{"formula": "inward diffusion of N at the Al/Sc-terminated Al3Sc(111) surface", "case": "1.1 N atoms/nm², from its most stable site on the surface to that up to 2.15 Å deep", "xc": "r2SCAN+rVV10 on rescaled rev-vdW-DF2 geometries", "remark": "not checked against measurements", "overall barrier (without zero-point energy) [eV]": 0.45}
{"formula": "B-Ta2O5", "case": "F interstitial (F_i)", "xc": "r²SCAN", "Bader charge of the F atom (defect charge -1) [e]": -0.73}
{"formula": "reaction Ir(chd)* → Ir* + chd* on Ir(211)", "case": "chd: 1,3-cyclohexadiene", "xc": "r2SCAN+rVV10//rev-vdW-DF2", "remark": "this method puts whole depositions too far uphill", "reaction energy (each species adsorbed separately) [eV]": -0.14}
{"formula": "gaseous AlCl2(OH2)", "case": "name: aquadichloroaluminium", "xc": "binary-encounter-Bethe (BEB) theory on Hartree-Fock orbitals with an ωB97M-V threshold", "remark": "not checked against measurements", "total electron-impact ionization cross section at 8 eV [Å²]": 0.0711, "total electron-impact ionization cross section at 10 eV [Å²]": 0.473, "total electron-impact ionization cross section at 12 eV [Å²]": 0.817, "total electron-impact ionization cross section at 15 eV [Å²]": 2.31, "total electron-impact ionization cross section at 20 eV [Å²]": 5.02, "total electron-impact ionization cross section at 30 eV [Å²]": 8.49}
{"formula": "the gas-phase reaction TiCl(OMe)3 → TiCl(OMe)2 + OMe", "xc": "a collision-limit estimate on ωB97M-V//PBE0-D3(BJ)", "remark": "not checked against measurements; unsure, as CCSD(T) disagrees", "log10 of an upper bound on the high-pressure rate constant in s⁻¹ (200 °C)": -21.1, "log10 of an upper bound on the high-pressure rate constant in s⁻¹ (300 °C)": -14.0, "log10 of an upper bound on the high-pressure rate constant in s⁻¹ (400 °C)": -8.9}
{"formula": "wurtzite GaN with 16.7% La on the cation sublattice", "case": "(0001) film at +3% biaxial strain, one quasi-random Ga40La8N48 cell", "xc": "HSE06 on r2SCAN+rVV10 geometries", "remark": "this method missed its lab check", "computed band gap (counting any defect levels) [eV]": 2.4}
{"formula": "perovskite SrTiO3 with 4 Ba for Sr in 8 formula units", "case": "one quasi-random cell, (001) film clamped to the lattice of SrRuO3, space group P42mc, pseudocubic axes a ≤ b", "xc": "GGA-PBEsol", "remark": "the same calculation in PBEsol on the r2SCAN+rVV10 structure missed its lab check; for one orientation of the dopants", "optical permittivity along a": 6.33, "optical permittivity along b": 6.33, "optical permittivity along c": 5.70}
{"formula": "F_O in amorphous In-Ga-Zn-O (In:Ga:Zn = 10:1:1)", "xc": "r²SCAN", "remark": "a learned potential made the glass; not checked against measurements", "standard deviation over sites of the reaction energy of filling the O vacancy (from ½F2, charge +2 when empty and +1 when filled, Fermi level at the conduction band minimum) [eV]": 0.40}
{"formula": "the gas-phase ion-pair formation e⁻ + Ru(CO)4(NCMe) → Ru(CO)3(NCMe)⁻ + CO⁺ + e⁻", "case": "NCMe: acetonitrile", "xc": "PBE0-D3(BJ)//ωB97X-D3(BJ)", "remark": "not checked against measurements", "thermochemical threshold energy at 0 K [eV]": 14.44}
{"formula": "a-In–Ga–Zn–O with cation ratio In:Ga:Zn = 1:3:6", "case": "Zn atom (bonded to 4 O; 3.87 Å from the defect) at interstitial H (charge -1; as H on metal; nearest metals Zn at 1.6 Å, Zn at 1.7 Å, Ga at 2.3 Å, Zn at 2.9 Å and Zn at 3.0 Å)", "xc": "r²SCAN", "remark": "not checked against measurements; a learned potential made the glass; usually not the lowest form at this charge; without the cell's charged background, about 0.2 eV higher per unit of positive charge; with the core hole its sign may differ", "initial-state Zn 1s binding-energy shift (relative to its element's mean in the defect-free film) [eV]": 0.13, "initial-state Zn 1s binding-energy shift (relative to the same atom without the defect) [eV]": 0.09}
{"formula": "pair of neutral Tc and Ta atoms in vacuum", "case": "lowest electronic state found, classical scattering by the repulsive part of the potential, by centre-of-mass energy", "xc": "scalar-relativistic r2SCAN", "remark": "not checked against measurements", "momentum-transfer cross section (at 100 eV) [Å²]": 4.58, "momentum-transfer cross section (at 300 eV) [Å²]": 3.16, "momentum-transfer cross section (at 1000 eV) [Å²]": 1.90, "momentum-transfer cross section (at 3000 eV) [Å²]": 1.07}
{"formula": "alpha-quartz SiO2", "case": "Ge-C pair (Ge_Si–C_O), charge 0, spin 1, about C1 symmetry", "xc": "PBEsol on HSE06 geometries", "net spin on all the C atoms [electrons]": 1.66, "net spin on all the Ge atoms [electrons]": 0.04, "net spin on all the O atoms [electrons]": 0.24, "net spin on all the Si atoms [electrons]": 0.06}